Simulation summary

half-Heusler FeTaSb in F-43m, (111) plane strained biaxially by +2.4% | MS1 | strain energy 18.74 meV per atom | average in-plane normal stress (+ tensile, − compressive) 7.215 GPa
RbCsMgBrCl3 in I4mm, +2% biaxial strain in the (001) plane | PBEsol | strain energy 3.063 meV per atom | average in-plane normal stress (+ tensile, − compressive) 0.828 GPa
Ruddlesden-Popper TiSr2O4 in I4/mmm, +3% shear deformation between [100] and [001] | PET-OMat-S (machine-learned potential) | strain energy 2.792 meV per atom | τ_shear 2.114 GPa
SnScIO6 in P312, (0001) plane strained biaxially by -1.2% | PET-OMat-S (machine-learned potential) | strain energy 3.030 meV per atom | average in-plane normal stress (+ tensile, − compressive) -2.769 GPa
ZnCo2Nb in Fm-3m, (001) plane strained biaxially by -1.2% | PET-OMat-S (machine-learned potential) | strain energy 1.482 meV per atom | average in-plane normal stress (+ tensile, − compressive) -1.239 GPa
NiZn5O6 in C2/m, +4.5% shear deformation between [100] and [010] | rigid-ion Morse (force field) | strain energy 6.663 meV per atom | τ_shear 5.226 GPa
beta-V2O5 in P21/m, +2.4% uniaxial strain along [100], other dimensions held | r²SCAN+D3(BJ) | strain energy 3.414 meV per atom | tension-positive uniaxial stress 3.724 GPa
RbPtO6I in P312, -1.6% biaxial strain in the (11-20) plane | PET-OMat-S (machine-learned potential) | strain energy 2.394 meV per atom | average in-plane normal stress (+ tensile, − compressive) -1.440 GPa